{"formula": "P21/c-phase HfO2 with 3.12% of cation sites Al, 3.12% of cation sites Sc and 1.56% of O sites vacant to compensate charge", "case": "relaxed lattice parameters and positions (zero stress), one Hf30AlScO63 SQS, no configurational averaging", "xc": "r²SCAN", "remark": "not checked against measurements", "energy relative to the polar Pca21 phase [meV per formula unit]": -60.8}
{"formula": "amorphous In-Ga-Zn oxide (In:Ga:Zn = 10:1:1)", "case": "In atom (neighbours O at 2.02, 2.06, 2.07 and 2.08 Å; nearest metal In at 3.14 Å; 3.05 Å from the defect) at an O vacancy holding one H (charge 0; as H on metal; the missing O was bonded to 3 In; nearest metals In at 2.1 Å, In at 2.1 Å, In at 3.1 Å, In at 3.7 Å and Ga at 3.7 Å)", "xc": "LAK on r2SCAN geometries", "remark": "a learned potential made the glass; it may ionize in a larger cell; this form is never the stable one in HSE06", "net s spin on the atom (in its PAW sphere) [electrons]": 0.012, "net p spin on the atom (in its PAW sphere) [electrons]": 0.008, "net d spin on the atom (in its PAW sphere) [electrons]": 0.000}
{"formula": "the (11-25) twin boundary in WC-type WC", "xc": "RPBE", "remark": "not checked against measurements", "work of separation [J/m²]": 4.45}
{"formula": "GeEt4 adsorbed on α-cristobalite SiO2(101) with 4.9 single silanols per nm²", "case": "non-dissociative adsorption, θ = 0.61 nm⁻²", "xc": "RPBE-D3//r2SCAN+rVV10", "remark": "the same calculation in r2SCAN+rVV10 missed its lab check", "adsorption energy (negative if bound) [eV]": -0.60}